Computed values

- ordered Hf0.5Zr0.5O2 in Pc, Cr incorporated on the Hf sublattice, M_tot = 3 μ_B at q = -1, M_tot = 4 μ_B at q = -2: DFT-r2SCAN ΔQ in the one-dimensional configuration coordinate diagram (-1/-2) 2.53 amu^½ Å, maximum atomic displacement between charge states -1 and -2 0.32 angstrom
- 2H-aluminium nitride, P incorporated on the N sublattice, M_tot = 0 μ_B at q = +4, M_tot = 1 μ_B at q = +3: DD-r2SCAN (remark: it has rearranged away from the named sites; the same atoms are lower as another defect; an unsure charge correction) ΔQ in the one-dimensional configuration coordinate diagram (+4/+3) 5.11 amu^½ Å, maximum atomic displacement between charge states +4 and +3 0.73 angstrom